Calculated properties

- EuGa4 in I4/mmm, neutral Ga interstitial, 25-atom cell: r²SCAN spin polarization near the Fermi level 58.44 %, net μ_spin per cell 34.86 μB, largest local magnetic moment (spin contribution) 6.898 μB
- trigonal strontium scandium iron oxide (Sr₃ScFe₂O₉) in P3̄m1: r²SCAN (remark: doubtful) spin polarization near the Fermi level 66.79 %
- orthorhombic Mn-Ni compound MnNi₅(100) slab in Cmmm, film thickness 7.0 Å: vdW-DF2 (remark: doubtful) spin polarization near the Fermi level -43.06 %
- tetragonal Sr-Co-Ga compound SrCo₂Ga₂(100) slab in I4/mmm, film thickness 4.1 Å: HSE (remark: doubtful) spin polarization near the Fermi level 8.57 %
- tetragonal Cr-Mn-Ni compound CrMn₂Ni in P4/mmm: optB88-vdW (remark: doubtful: the average over energy may be far from the value at the Fermi level itself, and can even change the other way) spin polarization near the Fermi level -29.75 %
- CoCuAl5 in R3m, (11-20) surface, 4.2 Å film: optPBE-vdW (remark: doubtful) spin polarization near the Fermi level -31.28 %
- trigonal Mo₂Se₅Ta₂Te₃ in P3m1, I-on-Te substitution (site 1 of 3), 1 in every 9 substituted: r2SCAN+rVV10 (remark: doubtful) spin polarization near the Fermi level -0.79 %, net μ_spin per cell 2.451 μB
- trigonal Co-Ni-Cu compound Co₂NiCu(112̄0) slab in P3m1, film thickness 7.4 Å: r²SCAN (remark: doubtful) spin polarization near the Fermi level -49.92 %
- face-centered cubic Pt, Fe substitutional, 1 in every 27 substituted: r²SCAN spin polarization near the Fermi level -9.37 %, largest local magnetic moment (spin contribution) 3.627 μB
- cubic Cr-Pt compound CrPt₇ in Fm3̄m: HSE (remark: doubtful: the cells may be in different spin or electronic states, so their differences needn't come from the stated change) spin polarization near the Fermi level 12.69 %
- tetragonal Rh-Ni-Ga compound Rh₃NiGa₂(110) slab in P4/mmm, film thickness 4.2 Å: GGA-PBEsol spin polarization near the Fermi level -12.94 %, largest local magnetic moment (spin contribution) 0.587 μB
- Fe2Co3Pt3 in Pmmm: r²SCAN spin polarization near the Fermi level -58.03 %, largest local magnetic moment (spin contribution) 3.297 μB
- TiBiSe2 in P-6m2, (11-20) surface, 3.5 Å film: GGA-PBEsol (remark: doubtful) spin polarization near the Fermi level 4.42 %
- cubic nickel arsenide (Ni₂As) in Fm3̄m, Fe-on-Ni substitution, 1 in every 16 substituted: GGA-PBEsol (remark: doubtful) spin polarization near the Fermi level 2.24 %, net μ_spin per cell 1.528 μB
- MnPd2In in Fm-3m, (110) surface, 6.7 Å film: HSE (remark: doubtful) spin polarization near the Fermi level -18.29 %
- tetragonal ruthenium oxide (RuO₂) in P4₂/mnm, Mn-on-Ru substitution, 1 in every 8 substituted: HSEsol spin polarization near the Fermi level 22.87 %, largest local magnetic moment (spin contribution) 2.747 μB
- tetragonal U-Bi compound UBi₂(100) slab in P4/nmm, film thickness 4.4 Å: GGA-PBEsol (remark: not the ground state) spin polarization near the Fermi level 82.09 %, largest local magnetic moment (spin contribution) 1.987 μB
- monoclinic vanadium sulfide (V₅S₈) in C2/m, Mn-on-vanadium substitution (site 3 of 3), 1 in every 10 substituted: r²SCAN spin polarization near the Fermi level 85.28 %, net μ_spin per cell 20 μB, largest local magnetic moment (spin contribution) 3.460 μB
- Ra2ScPtO6 in Fm-3m, Ir substituting for Pt, 1 in 4: r²SCAN (remark: doubtful) spin polarization near the Fermi level 27.74 %, net μ_spin per cell 1.066 μB, largest local magnetic moment (spin contribution) 1.217 μB
- orthorhombic Cl₂IV in Amm2, Pb-on-vanadium substitution, 1 in every 8 substituted: r2SCAN+D3(BJ) spin polarization near the Fermi level 92.16 %, net μ_spin per cell 13 μB, largest local magnetic moment (spin contribution) 1.902 μB
- L12 FePd3 in Pm-3m, (311) surface, 5.8 Å film: r²SCAN (remark: doubtful) spin polarization near the Fermi level -45.28 %
- hafnium titanium vanadium selenide (HfTiVSe₆), neutral missing Se atom (next to 2 Hf and 1 Ti) in a sheet, 27-atom supercell: r²SCAN spin polarization near the Fermi level 84.26 %, net μ_spin per cell 5 μB, largest local magnetic moment (spin contribution) 1.767 μB
- tetragonal Sc-Fe-Co compound Sc₄FeCo₃(100) slab in I4/mmm, film thickness 6.5 Å: GGA-PBEsol (remark: doubtful) spin polarization near the Fermi level -46.48 %
- tetragonal Sc-Co-Sn compound Sc₅Co₄Sn(110) slab in P4/mmm, film thickness 6.5 Å: HSE12s (remark: doubtful) spin polarization near the Fermi level -25.69 %, largest local magnetic moment (spin contribution) 1.799 μB
- tetragonal CaCo₂NSi₂(100) slab in I4/mmm, film thickness 3.7 Å: r2SCAN+rVV10 (remark: doubtful) spin polarization near the Fermi level -17.26 %
- monoclinic CGd₃I₃ in P2₁/m, Zr-on-Gd substitution (3-fold site), 1 in every 12 substituted: r²SCAN spin polarization near the Fermi level -11.84 %, net μ_spin per cell 79.25 μB, largest local magnetic moment (spin contribution) 6.887 μB
- tetragonal Fe-Co-Pt-Ni compound FeCoPtNi(100) slab in I4̄m2, film thickness 3.7 Å: r²SCAN (remark: doubtful) spin polarization near the Fermi level -74.24 %
- DyPd2In in Fm-3m, (110) surface, 4.7 Å film: GAM spin polarization near the Fermi level -86.11 %, largest local magnetic moment (spin contribution) 4.314 μB
- tetragonal Pd-Ni-Au compound Pd₂NiAu in P4/mmm: r²SCAN (remark: doubtful: the average over energy may be far from the value at the Fermi level itself, and can even change the other way) spin polarization near the Fermi level -62.17 %
- tetragonal Mn-Fe-Pt-Ni compound MnFe₂PtNi₂(110) slab in P4mm, film thickness 3.7 Å: r²SCAN (remark: not the ground state; doubtful) spin polarization near the Fermi level -57.22 %
- trigonal manganese gallium selenide (Mn₂Ga₂Se₅) in P3̄m1: optB86b-vdW (remark: not the ground state; doubtful) spin polarization near the Fermi level 3.92 %
- tetragonal Mn-Fe-Pt-Ni compound MnFePt₂Ni₁₂ in P4/mmm: SOGGA11 (remark: doubtful: the average over energy may be far from the value at the Fermi level itself, and can even change the other way) spin polarization near the Fermi level -28.60 %